{"formula": "Cu", "sg": "Fm-3m, #225", "case": "large island, one atomic layer thick, on the (111) facet, non-reconstructed, 0 K Wulff construction using close-packed step edges of type A ((100)-like microfacet) and type B ((111)-like microfacet) plus the open edge running along [11-2]", "xc": "PBEsol", "remark": "the same calculation in r2SCAN+rVV10 missed its lab check", "ratio of the island's greatest width to its least": 1.15, "share of the island's perimeter (taken by the A step) [%]": 45, "share of the island's perimeter (taken by the B step) [%]": 53, "share of the island's perimeter (taken by the open step along [11-2]) [%]": 2}
{"formula": "Mo", "sg": "Im-3m, #229", "case": "large island, one atomic layer thick, on the (211) facet, unreconstructed, Wulff shape at 0 K from the step along [-111], the step along [01-1] (that of faces tilted towards (111)) and the step along [0-11] (that of faces tilted towards (100))", "xc": "LDA on rescaled PBEsol geometries", "remark": "the same calculation in r2SCAN+rVV10 missed its lab check; not converged with the slab's thickness or the k-mesh", "ratio of the island's greatest width to its least": 1.66, "share of the island's perimeter (taken by the step along [-111]) [%]": 57, "share of the island's perimeter (taken by the step along [01-1] (that of faces tilted towards (111))) [%]": 21, "share of the island's perimeter (taken by the step along [0-11] (that of faces tilted towards (100))) [%]": 21}